First-principles data

With LDA, we obtain for HfAg3 (space group Pm-3m) a K<sub>0</sub> of 137 GPa.
With PET-OMat-S+D3(BJ) (machine-learned potential), we obtain for Y<sub>2</sub>Sc<sub>3</sub>In<sub>2</sub>N<sub>7</sub> (space group R3m) a K<sub>0</sub> of 180 GPa.
With PET-OMat-S+D3(BJ) (machine-learned potential), we obtain for HgMg<sub>3</sub>S<sub>3</sub>Se (space group P3m1) a K<sub>0</sub> of 55 GPa.
Calculations on TaSnSe4 (space group P-3m1) with PBE+D3(BJ) yield a K<sub>0</sub> of 41 GPa.
With PET-OMat-S (machine-learned potential), we obtain for Fe<sub>2</sub>MnPd<sub>2</sub>Ni<sub>3</sub> (space group Pmm2) (remark: not the ground state) a K<sub>0</sub> of 159 GPa.
With MACE-MPA-0 (machine-learned potential), we obtain for TiTaGe<sub>2</sub>Si<sub>2</sub> (space group F222) a K<sub>0</sub> of 182 GPa.
With PBEsol, we obtain for LaAs (lanthanum arsenide) (space group P6<sub>3</sub>/mmc) (initially NiAs-type) a K<sub>0</sub> of 66 GPa. When LaAs (Fm-3m) is measured, the bulk modulus is 92 GPa.
With SevenNet-l3i5 (machine-learned potential), we obtain for TaSi<sub>7</sub>C<sub>4</sub>Ge<sub>4</sub> (space group P3m1) a K<sub>0</sub> of 116 GPa.